Calculations on Pd$_{12}$P$_{5}$ (palladium phosphide) in I4/m with r2SCAN yield an interband imaginary permittivity ε″ at 0.5 eV of 57, an interband imaginary permittivity ε″ at 0.75 eV of 35, an interband imaginary permittivity ε″ at 1 eV of 25, an interband imaginary permittivity ε″ at 1.25 eV of 26, an interband imaginary permittivity ε″ at 1.5 eV of 24 and an interband imaginary permittivity ε″ at 2 eV of 18. Calculations on Pd$_{5}$AgSb (palladium silver antimonide) in P4/mmm with r2SCAN yield an interband imaginary permittivity ε″ at 3 eV of 10 and an interband imaginary permittivity ε″ at 5 eV of 4.5.